Calculated properties

According to HSE06 ΔSCF on r2SCAN+rVV10 geometries, a Br atom (bonded to Si, and to 2 Hf of the surface) of intact adsorbed SiBr4 on hydroxylated monoclinic HfO$_2$($\bar{1}$11) surface (2.3 terminal OH/nm², 2.3 bridging OH/nm²) (coverage = 0.76/nm2) (remark: its lab check passed, but had no case like this; partly dissociated, with a bond stretched by over 18%; at best metastable, as a reacted form is lower) has an E$_B$(Br 3d5/2) (adsorbate-free surface E$_{vac}$ = 0, calibrated to one experimental line) of 73.74 eV. According to transition-state theory on r2SCAN+rVV10 with RPBE's prefactor, a single Cr adatom at a close-packed step of Ni(100) (remark: this method missed its lab check on barriers; the prefactor is assumed, and may be tenfold off) has an exchange rate per path for step descent at 25 °C of 0.00035 s⁻¹, an exchange rate per path for step descent at 100 °C of 0.56 s⁻¹, an exchange rate per path for step descent at 250 °C of 2500 s⁻¹ and an exchange rate per path for step descent at 400 °C of 270000 s⁻¹. At the r2SCAN on HSE06 geometries level, C on Si's site next to interstitial K in alpha-quartz SiO2 in P3221 (charge 0, spin 1/2, about C1 symmetry, nucleus: O with 1 C at 1.37 Å, 1 Si at 1.64 Å and 1 K at 2.48 Å, 1.37 Å from the atom with the most spin) shows an eQV_zz/h at the ¹⁷O nucleus of -9.10 MHz and a net spin within the atom's Voronoi cell of 0.085 electrons. At the rev-vdW-DF2 level, the reaction Ni(iPr-dad)2* → Ni(CH3CH(CH3)NCHCHNC(CH3)CH3)(iPr-dad)* + H* on Ni/Si-terminated NiSi(111) precovered with 3.9 I per nm² (1.54 nm² cell, iPr-dad: 1,4-diisopropyl-1,4-diazabutadiene) shows a TS C···H distance (bond cleavage) of 1.72 Å, an absolute value of the transition-state imaginary frequency, frozen slab of 542 1/cm, a net atomic Bader charges summed over the adsorbate in the transition state of -0.88 e and a zero-point energy correction to the forward activation energy of -0.16 eV. At the binary-encounter-Bethe (BEB) theory on G0W0 levels//ωB97X-D3(BJ) level, gaseous HfH2Cl2 (name: dichlorodihydridohafnium) (remark: not checked against measurements) shows a total electron-impact ionization cross section at 12 eV of 0.0849 Å², a total electron-impact ionization cross section at 15 eV of 1.78 Å², a total electron-impact ionization cross section at 20 eV of 4.97 Å², a total electron-impact ionization cross section at 30 eV of 8.80 Å², a total electron-impact ionization cross section at 50 eV of 11.5 Å² and a total electron-impact ionization cross section at 70 eV of 11.9 Å². According to HSE, N on O's site next to P on Si's site in HfSiO4 in I41/amd (charge -1, spin 1/2, about C1 symmetry, nucleus: P with 3 O at 1.55 to 1.58 Å and 1 N at 1.56 Å, part of the defect, 3.65 Å from the atom with the most spin) (remark: this charge is never the stable one) has a net spin within the atom's Voronoi cell of 0.010 electrons, a site-projected net spin of p character (PAW sphere) of 0.005 electrons and a N$_d$↑ − N$_d$↓ in the atom's PAW sphere of 0.004 electrons. According to ωB97M-V/SMD//B3LYP-D4, the aqueous cleavage of the Si-O bond of Si(OH)3-OC(O)CH3 (a cluster model of deposited SiO2) by F⁻ (3 further explicit waters, etchant at 1 mol/L, associative path) (remark: this method missed its lab check) has an electronic energy change on forming the reactant complex from the isolated reactants of -67.7 kJ/mol, a ΔE‡_el (separated reactants → TS1, Si-F bond formation) of -51.1 kJ/mol, a relative electronic energy of the adduct intermediate (separated reactants set to zero) of -92.0 kJ/mol, a ΔE(TS2, Si–O cleavage) relative to separated reactants of -85.6 kJ/mol and an E$_{el}$(product complex) − E$_{el}$(separated reactants) of -99.7 kJ/mol. According to HSE06-D3//r2SCAN+rVV10, SiH(NMe2)3 adsorbed on bare wurtzite ZnO(10-10) (molecularly adsorbed at 0.75 per nm²) (remark: not checked against measurements; partly dissociated, with a bond stretched by over 18%; at best metastable, as a reacted form is lower in r2SCAN+rVV10) has an E$_{slab}$+ads − E$_{slab}$ − E$_{ads}$,free of -2.42 eV. According to LAK on r2SCAN geometries, a Zn atom (neighbours O at 1.98, 2.00, 2.08 and 2.14 Å; H at 1.87 Å; nearest metal In at 2.92 Å; 1.86 Å from the defect) at interstitial H (charge -1; as H on metal; nearest metals Zn at 1.9 Å, In at 1.9 Å, Zn at 2.1 Å, Zn at 2.2 Å and In at 3.4 Å) in a-InGaZnO (In:Ga:Zn = 2:1:3) (remark: such values missed their lab check; a learned potential made the glass; usually not the lowest form at this charge; includes a lasting rearrangement of the glass) has a ⁶⁷Zn quadrupolar coupling constant C_Q of -16.0 MHz and a quadrupolar asymmetry parameter η$_Q$ of 0.56. At the ωB97M-V//ωB97X-D3(BJ) level, cleavage of free V(NCO)$_4$⁺ into V(NCO)$_3$ and NCO with the charge remaining on V(NCO)$_3$ (remark: not checked against measurements) shows an E$_{diss}$ at 0 K of 3.04 eV. According to HSE06 on r2SCAN geometries, an O atom (bonded to 2 Ga and 1 Zn; 2.88 Å from the defect) at an O vacancy holding one H (charge +1; as H on metal; the missing O was bonded to 1 Ga and 3 Zn; nearest metals Zn at 1.7 Å, Zn at 2.0 Å, Ga at 2.1 Å, Zn at 2.9 Å and Ga at 3.4 Å) in a-GaZnO (Ga:Zn = 1:1) (remark: such values missed their lab check; a learned potential made the glass) has an oxygen-17 quadrupolar coupling C_Q of 5.48 MHz. According to r²SCAN, an O atom (bonded to 2 In and 2 Ga; 3.30 Å from the defect) at an O vacancy with one H 2.3 Å away (charge +1; as H on metal; the missing O was bonded to 1 In, 1 Ga and 2 Zn; the metals nearest to the vacant site are Ga at 2.0 Å, Zn at 2.2 Å, Zn at 2.4 Å, In at 3.0 Å and Ga at 3.1 Å) in amorphous form of InGaZnO$_4$ (remark: such values missed their lab check; a learned potential made the glass; the sign means little, as η is near 1) has an oxygen-17 quadrupolar coupling C_Q of 3.13 MHz and a quadrupolar asymmetry parameter η$_Q$ of 0.94.